Computed values

- Sc2C3N6 (space group R-3c): GGA-PBEsol lowest optical phonon at the zone centre (negative if imaginary) 78.10 cm⁻¹
- Ba3PtAu2P3 (space group R32): r²SCAN lowest optical phonon at the zone centre (negative if imaginary) 63.74 cm⁻¹